First-principles data

[r2SCAN+rVV10] BaF₄Tl₂ (No. 139): exfoliation energy = 20.1 meV/Å²
[r2SCAN meta-GGA] B₂Ir₂Mg (No. 70): net magnetic moment = 0.00 μB/atom
[r2SCAN meta-GGA] B₂MoP₄ (No. 156): density = 4.22 g/cm³, cohesive energy = 4.98 eV/atom
[r2SCAN meta-GGA] AgPdZr (No. 107): volume = 18.0 Å³/atom
[r2SCAN+rVV10] BeCsPSe₄ (No. 82): density = 4.07 g/cm³, energy above competing phases = 2 meV/atom, cohesive energy = 3.46 eV/atom
[r2SCAN+rVV10] I₂Li₄Te (No. 164): formation energy = -1.27 eV/atom
[r2SCAN+rVV10] Pt₇Rh₂Te₈ (No. 166): volume = 22.2 Å³/atom
[GGA-PBEsol] InLu₃Se₆ (No. 43): net magnetic moment = 0.00 μB/atom
[GGA-PBE] La2AgIn (Fm-3m): formation energy = -0.38 eV/atom
[r2SCAN meta-GGA] ErIr₂Y (No. 225): density = 13.59 g/cm³, energy above competing phases = 1 meV/atom, states at Fermi level = 0.23 per eV per atom
[PBE] ClV⁺ in strained 3C-SiC (ε = (+0.8, +0.8, 0)%): zero-phonon line = 0.9949 eV, Huang-Rhys factor S = 2.22, Stark dipole along z = -2.50 D
[r2SCAN] cubic BN, doped with 10^19.65 cm⁻³ Be, grown at 1700 °C with anion share 1: log10 of the holes per cm³ = 19.25, supersaturation = -0.119 eV